Calculated properties

Within LAK on r2SCAN geometries, an O atom (bonded to 2 Ga and 1 Zn; 3.54 Å from the defect) at interstitial H (charge +1; as a hydroxyl; nearest metals Zn at 2.3 Å, Ga at 2.4 Å, Zn at 2.5 Å, Ga at 2.7 Å and Ga at 3.2 Å) in amorphous gallium zinc oxide with an atomic Ga:Zn ratio of 2:1 (remark: such values missed their lab check; a learned potential made the glass; includes a lasting rearrangement of the glass) is found to have a C_Q (e²qQ/h) of ¹⁷O of 5.61 MHz. interstitial H in amorphous Ga-Zn-O with an Ga/Zn atomic ratio of 1/5 (N = 150 atoms, sample 5) was studied in r2SCAN + transition-state theory (remark: a learned potential made the glass; the activation energy is too high, to judge by measurements), where its log10 of the defect diffusion coefficient in cm²/s at 100 °C, with the Fermi level at the CBM and trapping at charge -1 equals -16.6. Within DFT (r2SCAN), an In atom (bonded to 5 O; 2.64 Å from the defect) at interstitial H (charge +1; as a hydroxyl; nearest metals In at 2.6 Å, In at 2.6 Å, In at 2.7 Å, Zn at 2.8 Å and Zn at 2.9 Å) in amorphous indium zinc oxide with an atomic In:Zn ratio of 2:1 (remark: not checked against measurements; a learned potential made the glass; without the cell's charged background, about 0.2 eV higher per unit of positive charge; with the core hole its sign may differ) is found to have an initial-state indium 1s core-electron binding energy minus its mean value in the film without defects of 0.20 eV and an In 1s binding energy shift in the initial-state approximation, relative to the same atom without the defect of 0.43 eV. An O atom (neighbours Ga at 1.85 Å (which has 4 O), Ga at 1.91 Å (5 O), Ga at 1.96 Å (5 O); 2.31 Å from the defect) at an O vacancy (charge +2; the missing O was bonded to 4 Ga; nearest metals Ga at 2.1 Å, Ga at 2.2 Å, Ga at 2.3 Å, Ga at 2.5 Å and Ga at 3.4 Å) in Ga2O3 with an amorphous structure (1 eV broadening, energies calibrated against the measured ZnO peak) was studied in r2SCAN with half a core hole (remark: such values missed their lab check; a learned potential made the glass), where its photon energy at which the O K-edge absorption cross section first reaches 0.25 Mb equals 532.73 eV, its normalized first moment of the O K-edge XAS spectrum over 528–548 eV equals 539.27 eV, its oxygen K-edge absorption peak energy (1st of 4 peaks) equals 535.3 eV, its hν at the 2nd of 4 O K-edge absorption maxima equals 537.0 eV, its O K-edge absorption peak energy (3rd of 4 peaks) equals 539.8 eV and its position of the 4th of 4 absorption peaks at the O K edge equals 542.0 eV. N diffusion along the symmetric tilt grain boundary of hcp Ti with boundary plane (10-11) and tilt axis [1-210] was studied in RPBE (remark: the same calculation in r2SCAN missed its lab check), where its segregation energy relative to the most stable site in bulk Ti (negative = favourable) equals -0.05 eV. Within rev-vdW-DF2, the reaction Rh(hfac)(CO)2* → Rh(CO)2* + hfac* on Rh(211) precovered with 5.6 CO per nm² (1.78 nm² cell, hfac: hexafluoroacetylacetonate) (remark: the barrier may be too high, as the path starts above the reactants' lowest state; DFT didn't follow the whole path) is found to have a length of the breaking Rh-O bond in the transition state of 2.28 Å, an absolute value of the transition-state imaginary frequency, frozen slab of 55 cm^-1, a Bader charge on the adsorbate in the transition state (net) of -0.64 e and a change in forward activation energy on including zero-point energy of -0.03 eV. Within DD-r2SCAN, a vacancy of O next to a vacancy of O in HfZrO4 (Pc) (on the O site with 2 Hf + 2 Zr neighbours at a mean 2.19 Å and the O site with 2 Hf + 2 Zr neighbours at a mean 2.19 Å, net spin 1 μB at charge +1 and 0 μB at charge 0, in a metastable form at charge +1) (remark: the host also self-traps holes; such values missed their lab check) is found to have a PL band width W(0 K) for hole capture by the 0 state of 0.43 eV. Within optB86b-vdW, a bilayer of GaSe-type Ga2SeTe (Te-Ga-Ga-Se from the bottom) on ZrSe2 midway between AbC AccA and AbC BaaB stacking (sites lettered from the bottom, anions in capitals, strained to a common lattice) (remark: not checked against measurements; rough, as the gap is nearly or fully closed; sensitive to the choice of valence shells) is found to have an energy relative to AbC AccA stacking of 26.78 meV per unit cell and an interlayer distance between facing atomic planes of 3.349 Å. Within PBE0-D3(BJ)//ωB97X-D3(BJ), an intermediate of the gas-phase ligand exchange Ir(acac)(CO)2 + GeH4 → IrH(CO)2 + GeH3OC(CH3)(CHC(CH3)(O)) (singlet, whose only reacting bonds are the old Ir-O and the new Ir-H, off the path; acac: acetylacetonate) (remark: not checked against measurements) is found to have an enthalpy at 298 K with respect to the infinitely separated reactants of -31.1 kJ/mol. Within rev-vdW-DF2, Si2Cl6* → 2 SiCl3* at Si-terminated C54-TiSi2(111) covered beforehand by 3.7 N(CH3)2 per square nanometre (periodic surface cell of 1.36 square nanometres) (remark: this method missed its lab check on clean surfaces' barriers; only an estimate, as no saddle converged; the clean surface's value is doubtful; it binds differently on the clean surface) is found to have a ΔE_TS relative to the clean surface (gas-phase reference for both) of 1.12 eV. Within RPBE//rev-vdW-DF2, SiHI2 adsorbed on a CoSi2(111) slab, Si-terminated and precovered with 3.4 EtCp per nm² (periodic surface cell of 1.49 square nanometres) (remark: the same calculation in rev-vdW-DF2 missed its lab check on clean surfaces; the layer has a lower arrangement that the search missed) is found to have a reaction energy to form it from the gases HI, SiH4 and H2 of -0.24 eV. The band of the rock of CH3 bonded to N (the lower in wavenumber of 2 such; 3 modes per cell) at the reacting site after the step SiMe3(NMe2) → SiMe3* + NMe2* on bare InAs(110) (slab model with a cell area of 1.6 nm²) was studied in rev-vdW-DF2 (remark: the product may have lower forms), where its intensity-weighted band centre (harmonic) equals 1082 cm^-1. A Cl atom (in Cl4Ta; bonded to Ta; one of 2 alike) of reacted TaCl5 (split into Cl4Ta (on In and O) and Cl (on In)) on (111)-oriented bixbyite In2O3 with a bare surface (surface concentration Γ = 0.56 nm⁻²) was studied in r2SCAN ΔSCF on r2SCAN+rVV10 geometries (remark: not checked against measurements; other products may be lower), where its Cl 2p3/2 BE shift from the 5-atom average of Cl bonded to Ta in gas-phase TaCl5 equals -2.14 eV, its initial-state term of the Cl 2p3/2 core-level binding-energy shift relative to Cl with an Ta neighbour in gaseous TaCl5, averaged over 5 such atoms equals -1.23 eV and its final-state part of the Cl 2p3/2 XPS binding-energy shift relative to Cl bonded to Ta in isolated TaCl5, mean over 5 such atoms equals -0.91 eV. A Ge(Si)-Se(Si) pair in Si (charge +1, spin 1/2, about C3v symmetry, nucleus: Ge with 3 Si at 2.37 to 2.38 Å and 1 Se at 2.66 Å, part of the defect and with the most spin) was studied in hybrid DFT (HSE06) (remark: probably depends on the cell's size), where its Voronoi atomic spin population ρ equals 0.142 electrons, its spin-up minus spin-down s occupation in the atom's PAW sphere equals 0.005 electrons and its local p-channel spin population (PAW-sphere projection) equals 0.069 electrons. A Si atom (bonded to 3 C at 1.87 to 2.01 Å; 1.8 Å from the defect's centre; 3.5 Å into the 4H-SiC from the interface at the Si face (0001) of 4H-SiC) at a C vacancy (charge 0; 3.8 Å into the 4H-SiC from the interface at the Si face (0001) of 4H-SiC) in a stack of SiO2 on 4H-SiC(0001) and (000-1) was studied in PBEsol ΔSCF on HSE06 geometries (remark: atoms' shifts narrowly missed their lab check; one small model of the interface; the frozen core made Si's shifts 12% too large in test molecules), where its Si 2p XPS peak shift toward higher binding energy relative to the mean line inside defect-free 4H-SiC equals -0.08 eV, its initial-state (IS) core-level shift ΔE_IS of Si 2p, with the mean binding energy inside defect-free 4H-SiC taken as zero equals 0.43 eV and its final-state shift ΔE_final(Si 2p) vs. the mean line inside defect-free 4H-SiC equals -0.51 eV. Within r2SCAN+rVV10 on rescaled rev-vdW-DF2 geometries, a single zinc atom substituted into the ruthenium lattice 4.4 Å beneath the (10-11) face (remark: the same calculation in rev-vdW-DF2 missed its lab check on pure metals) is found to have a substitutional energy of Zn at the Ru site (μ_Zn and μ_Ru from the pure solids) of 0.43 eV. Within PBEsol on HSE06 geometries, the Cu(Si) defect in 3C-SiC (F-43m) (3C polytype, charge +1, spin 1, about C3v symmetry, nucleus: Si with 4 C at 1.87 to 1.89 Å, 3.11 Å from the atom with the most spin, mean of 6 alike) (remark: the isotropic part lacks core polarization) is found to have a ²⁹Si Fermi contact term of 3.17 MHz and an anisotropic ²⁹Si hyperfine constant b (A∥ = a + 2b) of -0.78 MHz. A Nb(W)-P(Se) pair in 2H-WSe2 (2H polytype, at the measured lattice, charge 0, Cs symmetry, local vibrational mode: the 2nd highest of 3) was studied in hybrid DFT (HSE06), where its harmonic wavenumber ν̃ equals 367 cm^-1. Within r2SCAN ΔSCF on r2SCAN+rVV10 geometries, a C atom (bonded to 3 H and Si; one of 2 alike) of intact adsorbed SiMe2Cl2 on Ir(111) (clean surface) (surface concentration Γ = 0.98 nm⁻²) (remark: not checked against measurements; at best metastable, as a reacted form is lower) is found to have a core-level C 1s binding-energy shift (relative to C bonded to 3 H and Si in gaseous SiMe2Cl2, after adding the adsorbate-free surface's work function) of -1.04 eV, an initial-state part of the C 1s shift (relative to C bonded to 3 H and Si in gaseous SiMe2Cl2, after adding the adsorbate-free surface's work function) of 0.80 eV and a final-state (screening) part of the C 1s shift (relative to C bonded to 3 H and Si in gaseous SiMe2Cl2, after adding the adsorbate-free surface's work function) of -1.84 eV. Within PBEsol on r2SCAN geometries, Bi diffusion via vacancies in Ti2N (P42/mnm) (substitutional on the Ti site, paired with V_Ti) (remark: the same calculation in r2SCAN missed its lab check) is found to have an E_a for diffusion at constant c_v of 0.25 eV. Within DFT (PBEsol), the band of the Si-O stretch of O bonded to Ru and Si (one mode per cell) at the reacting site after the step O-H* + RuCp2 → O-Ru(C5H5)* + CpH on alpha-cristobalite SiO2 (101) surface carrying 4.9 × 10¹⁴ single silanols/cm² (slab model with a cell area of 1.6 nm²) (remark: such values missed their lab check in r2SCAN+rVV10; the product may have lower forms) is found to have a band position (harmonic approximation) of 989 cm^-1. the protolysis RuOF4 + (CH3)2NNH2 → RuO(CH3N(CH3)NH)F3 + HF (gas phase) was studied in ωB97X-D3(BJ) (remark: spin-contaminated), where its Ru-N distance (new bond, first product) equals 2.01 Å, its Mayer bond order of the new Ru-N bond in the first product equals 0.68 and its Ru Hirshfeld charge (first product) equals 0.79 e. Within DFT-LDA, rock-salt MgO with 1 Zn for Mg in 16 formula units (stress-free, space group Im-3m, pseudocubic axes a ≤ b ≤ c, single domain at 0 K and fixed strain) (remark: not checked against measurements; r2SCAN+rVV10 misses the rise in permittivity seen in real (Be,Mg)O films) is found to have a dielectric constant along c between fields of ±1 MV/cm of 9.96, an induced polarisation along the c axis at 1 MV/cm of 0.79 μC cm⁻² and a volumetric capacitive energy density at 1 MV cm⁻¹ along c of 0.40 J/cm³. An O atom (bonded to 1 In and 2 Ga; 2.99 Å from the defect) at an O vacancy holding one H (charge -1; as H on metal; the missing O was bonded to 2 Ga and 2 Zn; nearest metals Ga at 1.6 Å, Zn at 1.7 Å, Zn at 2.0 Å, Ga at 2.5 Å and Zn at 3.4 Å) in amorphous InGaZnO4 quenched at 3 K/ps was studied in DFT (r2SCAN) (remark: not checked against measurements; a learned potential made the glass; it may ionize in a larger cell; metals trap two of the electrons, and in HSE06 such forms are almost never as stable as charge +1; without the cell's charged background, about 0.2 eV higher per unit of positive charge; with the core hole its sign may differ), where its initial-state oxygen 1s core-electron binding energy minus its mean value in the film without defects equals -0.01 eV and its O 1s binding energy shift in the initial-state approximation, relative to the same atom without the defect equals 0.24 eV. Within PBEsol ΔSCF on r2SCAN+rVV10 geometries, a surface O atom (bonded to 3 Hf, and to Mo of the adsorbate; 1.1 Å below the adsorbate-free surface's top heavy atom) beside the adsorbed product of the step O-MoCl4* + H2O → O-MoCl3(OH)* + HCl (earlier: MoCl5 binds at O-H and loses Cl as HCl) on hydroxylated (-111) surface of monoclinic HfO2 with 2.3 terminal and 2.3 bridging OH groups per nm² (surface concentration Γ = 0.76 nm⁻²) (remark: its lab check passed, but had no case like this; the product may have lower forms) is found to have an O 1s core ionization energy (relative to the vacuum level of the surface with no adsorbate, calibrated using one experimental peak) of 535.88 eV and an O 1s BE shift from the substrate signal of 0.54 eV. The band of the rock of CH3 bonded to C (mixed with the skeletal bend at N bonded to two C and Hf; skeletal bend at Hf bonded to Ge and three N; the 3rd highest in wavenumber of 3 such; 2 modes per cell) at the reacting site after the step Ge-H* + Hf(NEtMe)4 → Ge-Hf(NEtMe)3* + HNEtMe on H-terminated Ge(100)-(2×1) (one H per dimer atom) (slab model with a cell area of 1.3 nm²) was studied in r2SCAN+rVV10 (remark: the product may have lower forms), where its portion of the band attributable to the stated motion equals 38 %. Within hybrid DFT (HSE06), O_i near the a-HfO2/a-InGaZn4O7 interface (4.0 Å inside a-InGaZn4O7 from interface 2, coordinated by 1 O (q = +2) or 4 Zn (q = -2)) (remark: one site in one model; a metastable level; the glass itself may hold the carrier; this method missed its lab check) is found to have a (0/-1) charge transition level above the a-InGaZn4O7 VBM of 2.14 eV, a conduction band minimum of amorphous InGaZn4O7 minus the (0/-1) charge transition level of 0.34 eV, a (0/-1) charge transition level above the a-HfO2 VBM of 2.17 eV and a conduction band minimum of amorphous HfO2 minus the (0/-1) charge transition level of 3.39 eV. Within binary-encounter-Bethe (BEB) theory on G0W0 levels//ωB97X-D3(BJ), gaseous Mg(OH)(OEt) (name: ethoxo(hydroxo)magnesium) (remark: not checked against measurements) is found to have a Maxwellian-averaged ionization rate coefficient at an electron temperature of 2 eV of 3.2e-16 m³/s, a Maxwellian-averaged ionization rate coefficient at an electron temperature of 3 eV of 2.6e-15 m³/s, a Maxwellian-averaged ionization rate coefficient at an electron temperature of 5 eV of 1.7e-14 m³/s and a Maxwellian-averaged ionization rate coefficient at an electron temperature of 10 eV of 8.7e-14 m³/s. A Mg(Al)-Si(Al) pair in AlN (C1 geometry, q = 0) was studied in PBEsol at r2SCAN's lattice, where its ⟨d(Si–N)⟩ over 4 N neighbors of the defect Si equals 1.775 Å. Within HSE06 ΔSCF on r2SCAN geometries, an O atom (neighbours Ga at 1.77 Å (which has 4 O), Zn at 1.97 Å (3 O), Zn at 2.01 Å (5 O); 2.84 Å from the defect) at interstitial H (charge -1; as H on metal; nearest metals Zn at 1.7 Å, Zn at 1.7 Å, Zn at 3.2 Å, Ga at 3.3 Å and Ga at 3.3 Å) in amorphous gallium zinc oxide with an atomic Ga:Zn ratio of 1:1 (remark: not checked against measurements; a learned potential made the glass; usually not the lowest form at this charge; without the cell's charged background, about 0.2 eV higher per unit of positive charge) is found to have a ΔBE(O 1s) relative to the O mean in the defect-free film of -1.42 eV. Within r2SCAN+rVV10, near-interface V_O, amorphous Al2O3 on 1L MoS2 (within amorphous Al2O3 at 4.4 Å from interface 1, bonded neighbors of site: 3 Al, E_F − E_V(monolayer MoS2) = 0, vs. molecular O2) (remark: one site in one model; not converged with the cell's size; not checked against measurements) is found to have a ΔE_f, charge state +1 of 4.85 eV and a ΔE_f, charge state 0 of 7.05 eV. Within hybrid DFT (HSE06), Al on In's site with added F near the interface of amorphous HfO2 on amorphous In2O3 (6.7 Å into the amorphous In2O3 from interface 1) (remark: one site in one model; this method missed its lab check) is found to have an a_iso (17O, atom with the most spin, q = +2) of -50.1 MHz.